DFT results

| Formula | Symmetry | Theory | Net magnetic moment [μB/atom] |
|---|---|---|---|
| suolunite (Ca2Si2O5(OH)2·H2O) | Fdd2 | r2SCAN | 0.00 |